PET-OMAD-S (machine-learned potential) predicts that NbV2W9 (Immm) has a ΔE_f of -0.06 eV atom⁻¹.

SevenNet-0 (machine-learned potential) gives SrMgLaIn (P4mm) an isotropic shear modulus μ (Hill approximation) of 10.37 GPa, a Hill-averaged Young's modulus of 28.14 GPa, a second-order elastic constant C11 of 41.71 GPa, a second-order elastic constant C12 of 29.85 GPa, a second-order elastic constant C13 of 28.56 GPa and a second-order elastic constant C33 of 37.35 GPa.

DFT (LDA) predicts that the neutral vanadium vacancy in VSnS3Te (P3m1, no. 156) (relative to the pure elements, supercell of 24 atoms) (remark: doubtful: it includes the strain energy of another functional's geometry) has a formation energy E_f of 2.61 eV.

DFT (LDA) gives a (110) slab of Sc5CoAg4 (P4/mmm, no. 123) (6.9 Å thin film) (remark: doubtful: it includes the strain energy of another functional's geometry) a surface formation energy of 1.51 J m-2.